{"compound": "Sr4GeAs4", "space_group": "P42/nmc", "method": "r2SCAN+rVV10", "⟨q_Bader⟩(Sr) [e]": 1.43, "⟨q_Bader⟩(Ge) [e]": 0.26, "⟨q_Bader⟩(As) [e]": -1.49}